DFT results

Calculations on the Cl_O-Mg_Zr complex in baddeleyite (ZrO2) (charge 0, spin 1/2, on the O site with 3 Zr at a mean 2.09 Å, about C1 symmetry, nucleus: Zr with 6 O at 2.05 to 2.25 Å and 1 Cl at 2.67 Å, 5.1 Å from the atom with the most spin) with r2SCAN on HSE06 geometries (remark: this charge is never the stable one; the isotropic part is numerically unsure by about 3 MHz; the isotropic part lacks core polarization; in a test radical the isotropic part was over 25% off the all-electron value) yield an isotropic component of the ⁹¹Zr hyperfine tensor of -2.65 MHz.

Calculations on Sc_Hf in HfZrO4 (space group Pc, #7) (polar orthorhombic phase, Hf and Zr in alternate (001) planes, charge +1, spin 1, about C1 symmetry, nucleus: Zr with 7 O at 2.10 to 2.24 Å, 2.16 Å from the atom with the most spin) with r2SCAN on HSE06 geometries (remark: a lower, rearranged state exists; the isotropic part is numerically unsure by about 3 MHz; the isotropic part lacks core polarization; in a test radical the isotropic part was over 25% off the all-electron value) yield an isotropic component of the ⁹¹Zr hyperfine tensor of 5.69 MHz.

Calculations on Zr on Y's site in cubic Y2O3 (space group Ia-3) (charge 0, spin 1/2, on the Y site with 6 O at a mean 2.28 Å, about C3 symmetry, nucleus: Zr with 6 O at 2.17 to 2.25 Å, part of the defect and with the most spin) with DD-PBE0 on HSE06 geometries (remark: hardly checked against measurements for such a metal; much of the isotropic part may be the PAW potential's error; the isotropic part is numerically unsure by about 3 MHz; the orbital term is left out, and may be large; the isotropic part lacks core polarization) yield an isotropic component of the ⁹¹Zr hyperfine tensor of -49.4 MHz.

Calculations on the Zr_Hf-O_i complex in ferroelectric orthorhombic HfO2 (charge -1, spin 1/2, about C1 symmetry, nucleus: Zr with 8 O at 2.05 to 2.32 Å, part of the defect, 4.3 Å from the atom with the most spin) with DD-PBE0 on HSE06 geometries (remark: this charge is never the stable one; the isotropic part is numerically unsure by about 3 MHz; the electron may be partly the host's own; the isotropic part lacks core polarization) yield an isotropic component of the ⁹¹Zr hyperfine tensor of -8.73 MHz.